Formula; Space group; Case; Method; Result
orthorhombic F5 O2 Y3; No. 62; -; DFT (r2SCAN); "Y root mean square displacement (1D RMSD) at 0 K 0.035 angstrom; O root mean square displacement (1D RMSD) at 0 K 0.053 angstrom; F root mean square displacement (1D RMSD) at 0 K 0.063 angstrom"
B2 LaMg; No. 221; -; DFT (r2SCAN); "pressure coefficient of the highest-frequency mode 7.6 cm-1/GPa; mode Grüneisen parameter γ of the highest optical phonon 1.30; γ_min for phonon modes with ω ≥ 50 cm-1 1.3; bulk modulus 34 GPa"
NaP4N7; C2/c; at 300 K; DFT (r2SCAN); "median v_g (heat carriers, lowest-κ direction) 2.9 km/s; median relaxation time of heat-carrying phonons along the lowest-κ direction 20 ps"
trigonal Mg₂MnF₆ (magnesium manganese fluoride); No. 162; -; r²SCAN+U and HSE06; static k value 6.1